* bare c-TaN(100) (distorted), reaction MoOF4 → MoF4* + O*, 1.54 nm² periodic slab model: rev-vdW-DF2//r2SCAN+rVV10 (remark: r2SCAN+rVV10 missed its lab check on barriers; a lower path may exist; a structure isn't fully relaxed; its electronic state is in doubt; the ideal slab's distortion is peculiar to this cell) transition-state energy relative to the adsorbed state 1.35 eV, transition-state energy relative to the separated reactants -4.24 eV